Computed values

| compound | space group | case | method | result |
|---|---|---|---|---|
| Ag1 Ba1 Si1 | P2_13, cubic | (001) surface, 10.2 Å film | TASK | D(E) averaged from about 0.2 eV below to about 0.2 eV above EF 0.484 states/eV per atom |
| Co1 Hf5 Zn4 | P4/mmm, tetragonal | (110) surface, 6.8 Å film | DFT-LDA | D(E) averaged from about 0.2 eV below to about 0.2 eV above EF 1.019 states/eV per atom |
| Au4 Ni1 Sn10 | R-3m, rhombohedral | (0001) surface, 19.9 Å film | DFT (PBEsol) | surface energy per unit area 0.43 J/m2 |
| Ba1 Ni3 | R-3m, rhombohedral | (11-20) surface, 4.1 Å film | DFT (PBEsol) | D(E) averaged from about 0.2 eV below to about 0.2 eV above EF 1.735 states/eV per atom; spin polarization near EF -60.45 %; largest single-site spin moment (m_max) 0.505 μB |